Computed values

| Formula | Case | Method | Remark | Result |
|---|---|---|---|---|
| bare, unpassivated (100) TiN | Cl atom (in Cl3Zr; bonded to Zr, and to Ti of the surface; one of 3 alike) of the adsorbed product of the step ZrCl4 → ZrCl3* + Cl*, coverage 0.86 per nm² | r²SCAN+rVV10 | the product may have lower forms | bond length Cl-Zr 2.41 Å; bond length Cl-Ti (to the surface) 2.59 Å; height above the adsorbate-free surface's top heavy atom 2.5 Å |
| Si(100)-(2×1) with the dangling bond of every dimer atom saturated by one F | Cl atom (bonded to Zr; one of 4 alike) of intact adsorbed ZrCl4, coverage 0.85 per nm² | r²SCAN+rVV10 | at best metastable, as a reacted form is lower | bond length Cl-Zr 2.32 Å; height above the adsorbate-free surface's top heavy atom 3.0 Å |